First-principles data

Within DFT-r2SCAN, the (1 0 1) face of plutonium oxyfluoride (P4/nmm) (outermost layer OF, subsurface Pu, from the bulk band edges) is found to have an ionization potential of 2.93 eV.

Within DFT-r2SCAN, the (1 0 1) face of calcium ferrite-type strontium indate (outermost layer O (out of InO), subsurface O, In (out of InO) and Sr, from the bulk band edges) is found to have an ionization potential of 6.88 eV.

The (001) surface of SnP4O12 (Pbcn) (ending in O (out of 3 O) over O, O, half a plane of P, P, O, 2 O (out of 3 O) and Sn, from the bulk band edges) was studied in DFT-HSE06, where its ionization potential equals 12.43 eV.

The (11-1) surface of LiN3 (C2/m) (ending in N over LiN, from the bulk band edges) was studied in DFT-r2SCAN, where its ionization potential equals 6.01 eV.